Formula, Symmetry, Case, Theory, Remark, Result
a-GaZnO (Ga:Zn = 1:2), -, "O atom (bonded to 1 Ga and 2 Zn; 2.84 Å from the defect) at an O vacancy holding one H (charge +1; as H on metal; the missing O was bonded to 2 Ga and 1 Zn; nearest metals Ga at 2.1 Å, Zn at 2.3 Å, Ga at 2.4 Å, Ga at 3.0 Å and Zn at 3.2 Å)", r2SCAN meta-GGA, such values missed their lab check; a learned potential made the glass; includes a lasting rearrangement of the glass, ¹⁷O NMR quadrupolar coupling parameter C_Q 4.40 MHz; η_Q 0.20
low-cristobalite SiO2 (101) facet terminated by single silanols at 4.9/nm², -, "surface O atom (bonded to Si, and to Mg of the adsorbate; 0.3 Å below the adsorbate-free surface's top heavy atom) beside the adsorbed product of the step O-Mg(C5H5)* + O3 → O-Mg(C5H5O3)* (earlier: MgCp2 binds at O-H and loses Cp as CpH), coverage 0.61 per nm²", r²SCAN ΔSCF on r²SCAN+rVV10 geometries, "its lab check passed, but had no case like this; the product may have lower forms", "O 1s BE (vs. E_vac of the adsorbate-free surface, one-point calibration to experiment) 535.73 eV; XPS chemical shift of O 1s from the substrate component -2.24 eV; initial-state O 1s chemical shift referenced to the substrate signal -2.01 eV; O 1s core-level shift from the substrate line (final-state part only) -0.23 eV"
amorphous HfO2 with 6.7 OH per nm², -, "O atom (in C4H10AlO; bonded to C and Al, and to Hf of the surface) of the adsorbed product of the step O-H* + AlMe2(OiPr) → O-AlMe(OiPr)* + CH4, coverage 0.84 per nm²", r²SCAN ΔSCF on r²SCAN+rVV10 geometries, "not checked against measurements; one small patch, and a learned potential made the glass; the product may have lower forms", O 1s CLS vs. the central O of C–O–Al in gaseous Me2AlOiPr -0.51 eV; initial-state part of the O 1s shift (relative to O bonded to C and Al in gaseous AlMe2(OiPr)) 0.72 eV; final-state (screening) part of the O 1s shift (relative to O bonded to C and Al in gaseous AlMe2(OiPr)) -1.23 eV
the aqueous cleavage of the Sb-O bond of Sb(OH)2-OSb(OH)2 (a cluster model of the native oxide of a III-V compound of Sb) by H3PO4, -, "3 further explicit waters, etchant at 1 mol/L, associative path", PBE0-D3(BJ)/SMD//B3LYP-D4, this method missed its lab check, complexation free energy at 25 °C (reactant complex minus separated reactants) -5.5 kJ/mol
"germanium dangling bond with two Si back-bonds and one Ge back-bond near the SiO2/Si0.5Ge0.5(001) interface, Si0.5Ge0.5 relaxed", -, "0.9 Å into the Si0.5Ge0.5 from interface 1, total charge 0, reaction: Ge-H → bare Ge + H in a nearby bond", RPBE + transition-state theory with a kT/h prefactor, one path at one site in one model; the same calculation in HSE06 missed its lab check, base-10 logarithm of the zero-point-corrected forward rate in s⁻¹ at 125 °C -10.4; base-10 logarithm of the zero-point-corrected forward rate in s⁻¹ at 400 °C -0.6
bare (001) face of tetragonal W2N adopting the β-Mo2N structure, -, "ordered monolayer of the amine C18H39N (R-NH2 → RNH2*, R = octadecyl), 3.64 molecules per nm², 2 per cell", optB88-vdW on rev-vdW-DF2 geometries, not checked against measurements; noisy by about 0.05 eV, work function of the bare surface 4.24 eV
wurtzite GaN, P63mc, "Mo migration by the interstitial mechanism, path: the lowest for long-range travel within one plane, charge +3", r2SCAN meta-GGA, a change of spin could lower the barrier; the supercell may bias an open shell's anisotropy; not checked against measurements, "strain derivative of the migration barrier for biaxial strain in the (001) plane (tensile positive) -9 meV/%; lowest (signed) strain coefficient of the migration energy among orientations, under uniaxial tension along [100] -9 meV/%; largest (most positive) strain coefficient of the migration energy among orientations, under uniaxial tension along [100] 0 meV/%"
gas-phase dissociative ionization e⁻ + Sc(allyl)3 → Sc(allyl)2 + allyl⁺ + 2 e⁻, -, -, B2GP-PLYP-D3(BJ)//ωB97X-D3(BJ), not checked against measurements, thermochemical threshold at 0 K 11.14 eV
substitutional rhenium on an tantalum site in a-TaC, -, mean over sites, r2SCAN meta-GGA, not checked against measurements; a learned potential made the glass, E_sub with μ_Re and μ_Ta set to the bulk elements 1.61 eV
interface-adjacent H interstitial in the HfO2/GaN(0001) heterostructure, -, "2.5 Å into the GaN from interface 1, the Ga face, (0001), of GaN against HfO2, bonded to 1 N at charge +1, bonded to 3 Ga at charge -1", r2SCAN meta-GGA, one site in one model; a metastable level in HSE06; the same calculation in HSE06 missed its lab check, energy of the 0/-1 transition level relative to the valence-band edge of GaN 1.36 eV
aqueous [AuBr(H2O)], -, "linear, singlet", ωB97M-V/SMD//B3LYP-D4 with no outer waters, -, energy of the highest occupied molecular orbital -9.420 eV; lowest virtual orbital energy ε_L (possibly a diffuse state) 0.539 eV; solvation energy ΔE_solv in implicit solvent -80.9 kJ/mol; μ 10.54 D
aqueous cleavage of the Si-O bond of Si(CH3)2-O in the ring Si(CH3)2O(SiH2O) (a cluster model of a low-k organosilicate) by HF2⁻, -, "3 further explicit waters, etchant at 1 mol/L, associative path", LC-ωPBE-D3(BJ)/SMD//B3LYP-D4, this method missed its lab check, Gibbs free energy barrier at 25 °C (largest rise from the reactants or any preceding minimum) 40.1 kJ/mol; decadic logarithm of the Eyring–Polanyi rate per bond in s⁻¹ at 25 °C with etchant at 1 mol dm⁻³ 5.8